## substrate-free Hf0.5Zr0.5O2 film with a thickness of 4 cation layers, cut parallel to the (011) plane of the polar Pca21 crystal, polar axis c, Hf and Zr in alternate planes, 1×2 cell, with 1 × (O²⁻ added on the positive face and O²⁻ taken off on the negative face) per 75 Å² cell, faces named by its polarization as cut
r2SCAN+rVV10 results
remark: not checked against measurements; the film left that phase as it relaxed, and what it became depends on the search; the bare film is only metastable
per-pair energy of adding charges to the surfaces of the bare film (negative means energetically favourable): -2.711 eV

## a free-standing (010) film of 6 cation layers cut from polar orthorhombic (Pca21) HfO2, polar axis c, with 1 HF taken up on each face per 26 Å² cell
HSE06 on r2SCAN+rVV10 geometries results
remark: not checked against measurements; the bare film is only metastable
reaction energy per HF taken up by the bare film (negative if exothermic): -2.315 eV

## substrate-free ZrO2 film with a thickness of 6 cation layers, cut parallel to the (011) plane of the polar Pca21 crystal, c as the polar axis, uptake of 3 H2O per surface plus transfer of 1 H⁺ from the positive to the negative surface, cell area 38 Å²
r2SCAN+rVV10 results
remark: not checked against measurements; the bare film is only metastable
E_ads(H2O) per cell vs. the bare slab (negative = favourable): -10.021 eV